First-principles data

DFT (r2SCAN) predicts that Co diffusion along the Σ27 (115)[1-10] symmetric tilt grain boundary in fcc Cu (remark: this method missed its lab check) has a segregation energy relative to the most stable site in bulk Cu (negative = favourable) of -0.01 eV.
DFT (PBEsol) predicts that Co migration along the Ti-terminated Cu(111)/TiN(111) coincidence interface (lattices matched 4:3 by surface cells, in-plane rotation 30°, TiN lattice strained to fit by -2.4% and -2.4%) (remark: the same calculation in r2SCAN missed its lab check; an idealized interface) has a segregation energy relative to the most stable site in bulk Cu (negative = favourable) of -0.44 eV.